Compound & Symmetry & System & Method & Remark & Result \\
\hline
H_i in a-In-Ga-Zn-O (In:Ga:Zn = 5:1:3) & - & 168-atom sample no. 4 & DD-PBE0 + transition-state theory with r2SCAN prefactors & a learned potential made the glass; the activation energy is too high, to judge by measurements & effective activation energy of defect diffusion, charge state +1, 100 to 400 °C 1.02 eV; log10 of the pre-exponential factor of the diffusion coefficient in cm²/s, q = +1, from 100 to 400 °C -3.2 \\
the aqueous equilibrium [Au(C3H4N2)(H2O)]⁺ ⇌ [Au(C3H4N2)(OH)] + H⁺ & - & ligand, in any protonation state: pyrazole & PBE0-D3(BJ)/SMD//B3LYP-D4 with 12 explicit outer waters & the same calculation in ωB97M-V/SMD missed its lab check; the method's mean absolute error on like measurements is 2.2 log units & dissociation constant (pKa, 25 °C) 5.2 \\
dissociation of adsorbed CH3OH into adsorbed CH3O and H on Mo(321) with 1.2 preadsorbed ethylbenzene molecules per nm² & - & 1.67 nm² cell, PhEt: ethylbenzene & r2SCAN+rVV10//rev-vdW-DF2 & the same calculation in rev-vdW-DF2 missed its lab check on clean surfaces' barriers & E_TS − E_IS, with the adsorbed reactant as initial state 0.28 eV; activation energy of the reverse reaction from the separately adsorbed products 2.32 eV \\
TiN(111) with a complete O monolayer at the would-be N positions and 1/3 ML of H bound to O & - & Cl atom (bonded to Ta; one of 4 alike) of intact adsorbed TaCl5, coverage 1.08 per nm² & r2SCAN ΔSCF on r2SCAN+rVV10 geometries & not checked against measurements; an idealized termination; a bond of the surface opens & ΔE_B(Cl 2p3/2) + Φ(adsorbate-free surface), relative to the average over 5 Cl bonded to Ta in gaseous TaCl5 -3.60 eV; initial-state part of the Cl 2p3/2 shift (relative to Cl bonded to Ta in gaseous TaCl5, a mean over 5 such atoms, after adding the adsorbate-free surface's work function) -1.33 eV; final-state (screening) part of the Cl 2p3/2 shift (relative to Cl bonded to Ta in gaseous TaCl5, a mean over 5 such atoms, after adding the adsorbate-free surface's work function) -2.27 eV \\
hydroxylated α-cristobalite SiO2(101) (single silanols, 4.9 OH/nm²) & - & Mo atom (in a molecule with no bond to the surface; bonded to 12 C) of intact adsorbed Mo(C6H6)2, coverage 0.61 per nm² & HSE06 ΔSCF on r2SCAN+rVV10 geometries & its lab check passed, but had no case like this; its calibration, in a metal, may not carry over; less sure for a transition metal in a compound & E_B(Mo 3d5/2) (adsorbate-free surface E_vac = 0, calibrated to one experimental line) 232.68 eV \\
vanadium nitride & P-6m2, no. 187 & Na_i migration & r²SCAN & not checked against measurements; a structure wasn't relaxed in its final electronic state & migration barrier E_m (∥ [001]) 0.74 eV; 3D migration barrier 0.93 eV; formation energy of the highest transition state for Na migration, referenced to bulk Na 12.14 eV \\
dimolybdenum carbide & Pbcn, no. 60 & Cd interstitial & r²SCAN & not checked against measurements & E_sol(Cd) vs. bulk Cd 7.62 eV \\
(2×1)-reconstructed Si0.5Ge0.5(100) surface with each dimer atom terminated by one hydrogen atom & - & etch step (*Si)GeH3 + H(g) → *Si• + GeH4(g) (H• breaking the last Ge-Si back bond, from the Ge side; once the site has reacted with 2 H2), at a site with one Ge that starts bonded to H at 1.53, H at 1.53, H at 1.54 and Si at 2.40 Å, whose 2.40 Å bond breaks, 1.22 nm² cell & HSE06-D3(BJ)//r2SCAN+rVV10 & not checked against measurements; one random arrangement of the alloy & reactant adsorption energy (negative if bound) -0.02 eV \\
amorphous Al2O3 film with TiN(001) top and bottom electrodes and 5.2 × 10¹⁴ cm⁻² of extra oxygen & - & O atom (bonded to 3 Al at 1.87 to 1.93 Å and 1 Ti at 2.20 Å; bonded to the added Al; 2.1 Å into the amorphous Al2O3 from the electrode's outer plane) at Al on N's site (2.1 Å into the amorphous Al2O3 from the electrode's outer plane) in a stack & r2SCAN ΔSCF & atoms' shifts narrowly missed their lab check; one small model of the interface; the stack has a lower, rebuilt form; includes a wider rearrangement of the stack; atoms move off their sites & O 1s core-level shift relative to the same atom in the defect-free structure 2.40 eV \\
PSG with a 1:8 P:Si atomic ratio (modeled as Si32P4O74) & - & reaction P-O + CH3OH → P-OCH3 + H-O of one molecule with one P-O bond, at one 1.59 Å bond picked for a low product, with the attacked P bonded to 4 O, and the leaving O to 2 P at an angle of 132° to the bond & PBE0-D3(BJ) on r2SCAN+rVV10 geometries & not checked against measurements; the glass is a bond-switching model & energy of the pre-reaction complex relative to the gas-phase molecule and the bare glass -0.03 eV \\
O interstitial near the amorphous HfO2/amorphous InGa3Zn2O8 interface & - & 3.1 Å into the amorphous HfO2 from interface 1, bonded to 1 Hf + 2 O at charge +2, bonded to 4 Hf at charge -2 & HSE06 & one site in one model; a metastable level; includes a wider rearrangement of the stack; the defect moves or rebonds away from this site; not converged with the cell's size; its depth differs with its charge; this method missed its lab check & -1/-2 trap level above the valence band edge of amorphous HfO2 1.43 eV; E_c − E(-1/-2), amorphous HfO2 4.12 eV \\
α-quartz germanium dioxide & P3121, no. 152 & Mg substitutional on Ge, net spin 4 μB at charge +2 and 3 μB at charge +1, in a metastable form at charge +2 and +1 & HISS + one-dimensional multiphonon theory with HSE06 coupling & the same atoms are lower as another defect; the repulsion is overstated; such values missed their lab check badly, and real capture can be far faster & direct MPE hole capture cross section at 300 K (initial charge +1) 1.6e-24 cm² \\
monoclinic zirconia & - & pair made of a N substitutional on O and a Nb substitutional on Zr, charge +1, spin 1/2, on the O site with 3 Zr at a mean 2.09 Å, about C1 symmetry, nucleus: Zr with 6 O at 2.03 to 2.27 Å and 1 N at 2.25 Å, 2.25 Å from the atom with the most spin & r2SCAN on HSE06 geometries & hardly checked against measurements for such a metal; this charge is never the stable one; the isotropic part lacks core polarization; in a test radical the isotropic part was over 25% off the all-electron value & ⁹¹Zr anisotropic hyperfine coupling constant b (A∥ = a + 2b) 0.52 MHz \\
wurtzite AlN & P63mc & Zr on Al's site next to a vacancy of N, charge -1, spin 1/2, about Cs symmetry, nucleus: Al with 4 N at 1.87 to 1.90 Å, 5.3 Å from the atom with the most spin, mean of 2 alike & r2SCAN on HSE06 geometries & the isotropic part lacks core polarization & ²⁷Al isotropic hyperfine coupling constant 30.1 MHz; ²⁷Al anisotropic hyperfine constant b (A∥ = a + 2b) 1.95 MHz \\
loss of one H atom from adsorbed RuH(PF3)4 to the Al/Ru-terminated RuAl(110) surface, leaving Ru(PF3)4* and H* & - & - & harmonic transition-state theory on optB88-vdW//rev-vdW-DF2 & the same calculation in rev-vdW-DF2 missed its lab check on barriers; the barrier may be too low, as DFT didn't follow the whole path & decadic logarithm of the forward rate coefficient in s⁻¹ at 200 °C 10.6; decadic logarithm of the forward rate coefficient in s⁻¹ at 300 °C 11.0; decadic logarithm of the forward rate coefficient in s⁻¹ at 400 °C 11.3; lg(k_rev/s⁻¹) at 300 °C, site-normalised, unit coverages 7.2 \\
metathesis reaction SiH(OCH3)3 + SiH4 → SiH2(OCH3)2 + SiH3OCH3 in the gas phase & - & - & PW6B95-D3(BJ)//ωB97X-D3(BJ) & not checked against measurements & heat of reaction ΔH at 298 K 35.4 kJ mol⁻¹ \\